Simulation summary

BaPtCl5 (space group P-4m2) / HSE06 hybrid DFT / calculated direct gap E_g^dir 0.57 eV
KBi3O4I2 (space group Cm) / HSE06 hybrid DFT / calculated direct gap E_g^dir 2.72 eV / theoretical density 7.13 g/cm³
ZnGaSiAs3 (space group Cm) / r2SCAN+rVV10 / theoretical density 4.95 g/cm³ / decomposition energy (negative if stable) 19 meV per atom / cohesive energy of the solid 3.43 eV per atom
Zn2Se4O9 (space group P-1) / r2SCAN meta-GGA / magnetic moment per atom 0.00 μ_B/atom